Q: What does HISS give for Ni₆Cu₂SnPb₁₁ in Pm?
A: The N(E) within ~0.4 eV of EF is 0.370 states/eV per atom.

Q: What does DFT-r2SCAN give for Sc-site Pb in wolframite-type scandium tantalate (1/4 substitution)?
A: The a is 4.875 Å, the length of lattice vector b is 5.751 Å, the cell parameter along the c axis is 5.168 Å, the avg. dopant–NN distance (6 neighbors) is 2.288 Å and the atomic volume change ΔΩ/Ω0 is 3.618 %.